Simulation summary

rVV10 run on hexagonal MoAsBr (space group P-6m2), cell parameters taken from MoPBr finished: mean distance to the nearest neighbour = 2.618 Å, mean distance from the As site to its 3 nearest neighbours = 2.572 Å
DFT (PBEsol) run on L12 Pt3Zn (space group Pm-3m), +3% uniaxial strain along [001], other dimensions held finished: mean distance to the nearest neighbour = 2.740 Å, shortest distance from Pt to its first shell of neighbours = 2.740 Å, longest distance from Pt to its first shell of neighbours = 2.781 Å
DFT (PBEsol) run on LiCrS2 (space group P-3m1), on the lattice of LiTiS2 finished: mean distance to the nearest neighbour = 2.433 Å, mean distance from the Cr site to its 6 nearest neighbours = 2.375 Å
DFT (PBE) run on MnP-type NiSi (space group Pnma), +1.12% [100]/[010] shear strain finished: mean distance to the nearest neighbour = 2.287 Å, shortest distance from Si to its first shell of neighbours = 2.287 Å, longest distance from Si to its first shell of neighbours = 2.685 Å